DFT results

NaTlCu2F8 (#97)
functional: DFT (r2SCAN)
effective mass of electrons: 12.00 mₑ

Ca3Zn2Bi4 (#12)
functional: r2SCAN+rVV10
modulus of rigidity: 21.2 GPa
tensile modulus: 54.0 GPa
Poisson's ratio: 0.27
crystallographic density Dx: 7.18 g cm⁻³
bulk modulus: 38.7 GPa
universal anisotropy index A^U: 0.82

C10H16N6O6 (P21/c)
functional: r2SCAN+rVV10
electron m* at 11° relative to [101]: 12 mₑ
electron m* at 8° relative to [10−1]: 15 mₑ
effective mass of electrons along the crystallographic b axis: 18 mₑ

Tl2TiW3O12 (R-3m)
functional: DFT (r2SCAN)
average QTAIM charge of Tl: 0.88 e
average QTAIM charge of Ti: 2.40 e
average QTAIM charge of W: 3.19 e
average QTAIM charge of O: -1.14 e

Sr2NiTiO6 (#225)
functional: hybrid DFT (HSE06)
calculated bandgap: 1.62 eV

Tl3Bi3PaTe8 (#166)
functional: r2SCAN+rVV10
net magnetic moment μ: 0.00 Bohr magnetons per atom

alpha-LiGaO2 (R-3m)
functional: r2SCAN + spin-orbit coupling
SOC-induced valence-band spin splitting: 0.00 meV
k-linear spin-splitting coefficient of the valence band: 0.00 eV Å
conduction-band spin splitting Δc: 0.00 meV
spin-splitting parameter α of the conduction band: 0.00 eV Å

IrCuZn (#12)
functional: DFT (r2SCAN)
optical absorption per unit volume of a small spherical particle in water between 400 and 700 nm: 13 μm²/μm³
optical absorption per unit volume of a small spherical particle in water between 700 and 1350 nm: 4.4 μm²/μm³

Sr3Sc2HfAs6 (#12)
functional: r2SCAN+rVV10
average volume per atom: 24.8 Å³/atom

Y10Ge3Sb3 (#189)
functional: DFT (r2SCAN)
elastic constant C11: 148 GPa
elastic constant C12: 52.2 GPa
elastic constant C13: 35.2 GPa
elastic constant C33: 115 GPa
elastic constant C44: 45.7 GPa

Gd2(CN2)3 (#167)
functional: hybrid DFT (HSE06)
calculated smallest direct gap: 5.30 eV

Ti2C (Pbcn)
functional: DFT (r2SCAN)
optical reflectivity R at 450 nm: 42 %
optical reflectivity R at 550 nm: 42 %
optical reflectivity R at 633 nm: 45 %
optical reflectivity R at 650 nm: 47 %

V3Si2 (P4/mbm)
functional: DFT (r2SCAN)
vanadium 3d density of states at the Fermi energy per eV per vanadium atom: 0.91
silicon 3p density of states at the Fermi energy per eV per silicon atom: 0.046

NaYRuH6 (F-43m)
functional: r2SCAN shifted to the HSE06 gap
refractive index n (λ → ∞): 2.19
high-frequency dielectric constant: 4.80
index of refraction n for 589 nm light: 2.26
V-number: 23
direct-transition absorption onset at α = 1 × 10⁴ cm⁻¹: 4.05 eV
calculated absorption onset relative to the band gap: 0.10 eV

CrNbO4 (chromium niobate) (#109)
functional: r2SCAN+U
net magnetic moment μ: 0.00 Bohr magnetons per atom

Hf3TiZn2 (P4/mmm)
functional: DFT (r2SCAN)
calculated bandgap: 0.00 eV